First-principles data

PET-MAD-S 1.6 (machine-learned potential) predicts that Ti3MoIn2 intermetallic (P4/mmm) has a formation energy from the elements of -0.24 eV/atom.

PBEsol gives inverse perovskite Ti3InN a volume of 14.3 Å³/atom.

LDA predicts that strontium tungsten oxide (SrW2O6) (C2/m) (remark: doubtful: it includes the strain energy of another functional's geometry) has a formation energy from the elements of -2.72 eV/atom.

optPBE-vdW gives ordered Ge0.375Si0.625 (R3m) (-1.6% strain applied along the [0001] axis) an energy relative to the unstrained structure of 2.838 meV/atom and a uniaxial tensile stress (negative in compression) of -2.588 GPa.

SCAN+rVV10 gives TiNiAg (I4mm) an electronic DOS in a window of about ±0.2 eV centered on the Fermi energy of 0.364 states/eV per atom and a Fermi velocity averaged over the Fermi surface of 4.302 10⁵ m/s.

PBEsol gives Al3C (R-3m) a formation energy from the elements of 0.01 eV/atom.

r2SCAN predicts that In3GaS4Te2 (P1) has a formation energy from the elements of -0.63 eV/atom.

vdW-DF2 predicts that InAlP2 (P-4m2) has a volume of 24.7 Å³/atom.

r2SCAN predicts that palladium gallium oxide (PdGaO2) (P6_3/mmc) has a unit-cell edge length a of 2.928 angstrom, a lattice parameter c of 12.15 angstrom, a mass density of 7.663 g/cm3 and a nearest-neighbor distance averaged over all atoms of 1.984 angstrom.

HSE03 predicts that zirconium sulfide (ZrS) (P4/nmm) (under biaxial strain of +2% in the (001) plane) (remark: doubtful) has a Fermi velocity averaged over the Fermi surface of 5.667 10⁵ m/s and an energy relative to the unstrained structure of 7.325 meV/atom.

MACE-MPA-0 (machine-learned potential) gives calcium magnesium thallium chloride (CaMgTl2Cl6) (R-3) (remark: without LO-TO splitting) an ω_max(Γ) of 252 1/cm.

GFN1-xTB (tight binding) predicts that Ga2AlBAs4 (R3m) has a lowest optical-branch frequency at the BZ center (negative for an imaginary mode) of 36.80 1/cm.